| Formula | System | Method | Remark | e²Qq/h of ³³S [MHz] | Spin-up minus spin-down electron count in the atom's Voronoi cell [electrons] |
|---|---|---|---|---|---|
| aluminum nitride | defect pair of a S substitutional on N and a Li substitutional on Al, charge +2, spin 3/2, about C3v symmetry, nucleus: S with 3 Al at 2.27 Å and 1 Li at 2.30 Å, part of the defect, 2.98 Å from the atom with the most spin | PBEsol on HSE06 geometries | the ground state is unsure | -4.32 | 0.224 |